We ran r²SCAN on LiTlBr2 (lithium thallium bromide) in #63 and found that its E_form is -1.4 eV/atom.